Computed values

Ta2Au2C [R-3m]
functional: r²SCAN
unit cell dimension a: 3.130 Å
c lattice constant: 27.18 Å
density ρ: 16.59 g cm⁻³
⟨dNN⟩: 2.440 Å

NiGe [P213]
functional: r²SCAN
unit cell dimension a: 4.671 Å
density ρ: 8.561 g cm⁻³
⟨dNN⟩: 2.426 Å
shortest interatomic distance involving Ni: 2.426 Å

TaNbCo4Mo2 [P-4m2], +1% equibiaxial strain in (001)
functional: r²SCAN
unit cell dimension a: 4.269 Å
c lattice constant: 5.891 Å
density ρ: 10.85 g cm⁻³
⟨dNN⟩: 2.585 Å
shortest bond length from Ta to its first coordination sphere: 2.587 Å
largest Ta–ligand distance in the first coordination shell: 2.603 Å

Ti2WPt3 [P3m1]
functional: GGA-PBEsol
unit cell dimension a: 2.798 Å
c lattice constant: 13.51 Å
density ρ: 15.68 g cm⁻³
⟨dNN⟩: 2.698 Å
shortest bond length from Ti to its first coordination sphere: 2.663 Å
largest Ti–ligand distance in the first coordination shell: 2.869 Å

Ag3AsO3 [R3c], +0.75% equibiaxial strain in (0001)
functional: r²SCAN
unit cell dimension a: 8.130 Å
c lattice constant: 10.48 Å
density ρ: 7.417 g cm⁻³
⟨dNN⟩: 1.979 Å
shortest bond length from Ag to its first coordination sphere: 2.270 Å
largest Ag–ligand distance in the first coordination shell: 2.545 Å

MnFe3Co2Ni2 [Amm2], at 20 GPa
functional: GGA-PBEsol
unit cell dimension a: 2.394 Å
lattice parameter b: 9.580 Å
c lattice constant: 6.838 Å
density ρ: 9.692 g cm⁻³
⟨dNN⟩: 2.369 Å
shortest bond length from Fe to its first coordination sphere: 2.387 Å

Fe3Ir [P4/mmm], +3.6% equibiaxial strain in (001)
functional: GGA-PBEsol
unit cell dimension a: 4.271 Å
c lattice constant: 2.760 Å
density ρ: 11.86 g cm⁻³
⟨dNN⟩: 2.543 Å
shortest bond length from Fe to its first coordination sphere: 2.543 Å
largest Fe–ligand distance in the first coordination shell: 2.543 Å

Au2SnSb2 [R-3m]
functional: r²SCAN
unit cell dimension a: 4.146 Å
c lattice constant: 24.28 Å
density ρ: 10.42 g cm⁻³
⟨dNN⟩: 2.851 Å
shortest bond length from Sb to its first coordination sphere: 2.857 Å
largest Sb–ligand distance in the first coordination shell: 3.052 Å

RhSn [Pnma], +1.2% equibiaxial strain in (100)
functional: r²SCAN
unit cell dimension a: 5.768 Å
lattice parameter b: 3.952 Å
c lattice constant: 6.686 Å
density ρ: 9.658 g cm⁻³
⟨dNN⟩: 2.669 Å
shortest bond length from Rh to its first coordination sphere: 2.669 Å

TaNb10 [C2/m], +0.5% equibiaxial strain in (001)
functional: r²SCAN
unit cell dimension a: 16.90 Å
lattice parameter b: 3.312 Å
c lattice constant: 7.318 Å
density ρ: 9.300 g cm⁻³
⟨dNN⟩: 2.839 Å
shortest bond length from Nb to its first coordination sphere: 2.830 Å

NiAuSn8 [C222], -3% equibiaxial strain in (001)
functional: r²SCAN
unit cell dimension a: 6.250 Å
lattice parameter b: 11.21 Å
c lattice constant: 6.584 Å
density ρ: 8.676 g cm⁻³
⟨dNN⟩: 2.704 Å
shortest bond length from Sn to its first coordination sphere: 2.660 Å

Au8Ag3 [C2/m]
functional: r²SCAN
unit cell dimension a: 9.240 Å
lattice parameter b: 4.099 Å
c lattice constant: 10.50 Å
density ρ: 16.42 g cm⁻³
⟨dNN⟩: 2.903 Å
lattice parameter β (conventional cell): 104.9 deg

Hf3Si3N8 [R3], +3% equibiaxial strain in (0001)
functional: GGA-PBEsol
unit cell dimension a: 9.428 Å
c lattice constant: 6.585 Å
density ρ: 7.191 g cm⁻³
⟨dNN⟩: 1.812 Å
shortest bond length from N to its first coordination sphere: 1.715 Å
largest N–ligand distance in the first coordination shell: 1.975 Å

Sc3Y2Ga2N7 [R3m], at p = 12 GPa
functional: r²SCAN
unit cell dimension a: 3.179 Å
c lattice constant: 53.47 Å
density ρ: 5.856 g cm⁻³
⟨dNN⟩: 2.211 Å
shortest bond length from Y to its first coordination sphere: 2.311 Å
largest Y–ligand distance in the first coordination shell: 2.336 Å

Sc6InGaAl4N12 [Cm]
functional: r²SCAN
unit cell dimension a: 32.41 Å
lattice parameter b: 3.345 Å
c lattice constant: 5.807 Å
density ρ: 3.914 g cm⁻³
⟨dNN⟩: 1.985 Å
lattice parameter β (conventional cell): 100.2 deg

HfPdAg [I4mm], +1% strain applied along the [110] axis
functional: r²SCAN
unit cell dimension a: 3.481 Å
c lattice constant: 8.707 Å
density ρ: 12.36 g cm⁻³
⟨dNN⟩: 2.801 Å
shortest bond length from Pd to its first coordination sphere: 2.786 Å
largest Pd–ligand distance in the first coordination shell: 3.024 Å